Formula; Space group; System; Theory; Result
tetragonal Zn3SeTe2; No. 119; -1.2% uniaxial strain along [001]; LDA; hole mass (harmonic mean over directions) 0.172 m_e
In2AlP3; I-4m2; -; GFN1-xTB (tight binding); volume 25 Å³/atom
trigonal PtK2C2; No. 164; -; GGA-PBEsol; computed smallest direct gap 0.908 eV
orthorhombic Al3Cu3MoW; No. 25; -0.8% uniaxial strain along [100]; GGA-PBE; "lattice constant a 3.670 Å; lattice constant b 3.722 Å; lattice constant c 8.240 Å; density 8.134 g/cm³; mean distance to the nearest neighbour 2.614 Å; shortest distance from Al to its first shell of neighbours 2.614 Å"
InNbO2Te2; P21; -1% uniaxial strain along [001]; PET-OMat-S (machine-learned potential); volume 23 Å³/atom
cubic GaScO3; No. 221; -; MACE-MPA-0+D3(BJ) (machine-learned potential); volume 11 Å³/atom
tetragonal Lu2Si3N4O3; No. 113; -; r²SCAN; "hole mass (harmonic mean over directions) 1.527 m_e; shear modulus (Hill average) 102.0 GPa; Young's modulus (Hill average) 256.2 GPa; elastic constant C11 327.9 GPa; elastic constant C12 133.5 GPa"
monoclinic Cu7InO4; No. 12; -1% uniaxial strain along [001]; GGA-PBE; mean electron effective mass 0.22 m_e